Calculated properties

According to r2SCAN+U, scaled to measurement, zinc-blende ZnSe (F-43m) has a Mn²⁺ luminescence energy from r2SCAN+U of 2.25 eV.

At the r2SCAN+U, scaled to measurement level, ZnF2 (Pbcn) shows a Mn²⁺ luminescence energy from r2SCAN+U of 2.11 eV.

According to r2SCAN+U, scaled to measurement, clinopyroxene CaZnGe$_{2}$O$_{6}$ has a Mn²⁺ luminescence energy from r2SCAN+U of 1.85 eV.

At the r2SCAN+U, scaled to measurement level, CdZn$_{2}$S$_{3}$ (Cmc2$_{1}$) shows a Mn²⁺ luminescence energy from r2SCAN+U of 2.31 eV.

At the r2SCAN+U, scaled to measurement level, Mg$_{3}$ZnS$_{4}$ (P$\bar{4}$3m) shows a Mn²⁺ luminescence energy from r2SCAN+U of 2.30 eV.

According to r2SCAN+U, scaled to measurement, Ba$_{2}$ZnV$_{2}$O$_{8}$ (P2$_{1}$/c) has a Mn²⁺ luminescence energy from r2SCAN+U of 2.06 eV.

According to r2SCAN+U, scaled to measurement, ZnAl2O4 spinel (Fd-3m) has a Mn²⁺ luminescence energy from r2SCAN+U of 2.45 eV.

At the r2SCAN+U, scaled to measurement level, Mg$_{2}$ScSbO$_{6}$ (R3) shows a Mn²⁺ luminescence energy from r2SCAN+U of 1.78 eV.

At the r2SCAN+U, scaled to measurement level, CaTeO$_{3}$ (Pnma) shows a Mn²⁺ luminescence energy from r2SCAN+U of 1.94 eV.

According to r2SCAN+U, scaled to measurement, MgGa$_{2}$SiN$_{4}$ (Pmn2$_{1}$) has a Mn²⁺ luminescence energy from r2SCAN+U of 2.19 eV.

At the r2SCAN+U, scaled to measurement level, Cs3Mg2F7 (I4/mmm) shows a Mn²⁺ luminescence energy from r2SCAN+U of 2.15 eV.

At the r2SCAN+U, scaled to measurement level, Zn$_{2}$SiO$_{4}$-II shows a Mn²⁺ luminescence energy from r2SCAN+U of 2.30 eV.

At the r2SCAN+U, scaled to measurement level, Mg2ZnO3 (P-3m1) shows a Mn²⁺ luminescence energy from r2SCAN+U of 1.73 eV.

According to r2SCAN+U, scaled to measurement, ZnGeTeO$_{6}$ (P312) has a Mn²⁺ luminescence energy from r2SCAN+U of 2.00 eV.

According to r2SCAN+U, scaled to measurement, BaZn$_{2}$O$_{3}$ (Immm) has a Mn²⁺ luminescence energy from r2SCAN+U of 1.65 eV.

At the r2SCAN+U, scaled to measurement level, Mg2GaSbO6 (R3) shows a Mn²⁺ luminescence energy from r2SCAN+U of 1.78 eV.

At the r2SCAN+U, scaled to measurement level, wurtsalt ZnZrN2 (P3m1) shows a Mn²⁺ luminescence energy from r2SCAN+U of 1.89 eV.

According to r2SCAN+U, scaled to measurement, CaYO(BO$_{3}$) (Pnma) has a Mn²⁺ luminescence energy from r2SCAN+U of 2.05 eV.

According to r2SCAN+U, scaled to measurement, Mg$_{5}$O$_{4}$(OH)$_{2}$ (P$\bar{3}$m1) has a Mn²⁺ luminescence energy from r2SCAN+U of 1.70 eV.

According to r2SCAN+U, scaled to measurement, Ca2Sn3O8 (C2/m) has a Mn²⁺ luminescence energy from r2SCAN+U of 2.04 eV.

According to r2SCAN+U, scaled to measurement, MgScAlO4 (R3m) has a Mn²⁺ luminescence energy from r2SCAN+U of 1.84 eV.

According to r2SCAN+U, scaled to measurement, clinopyroxene MgGeO$_{3}$ has a Mn²⁺ luminescence energy from r2SCAN+U of 1.81 eV.

According to r2SCAN+U, scaled to measurement, SrCa$_{3}$Sn$_{4}$O$_{12}$ (Pm) has a Mn²⁺ luminescence energy from r2SCAN+U of 2.00 eV.

According to r2SCAN+U, scaled to measurement, CaSO$_{4}$ (Cmcm) has a Mn²⁺ luminescence energy from r2SCAN+U of 2.13 eV.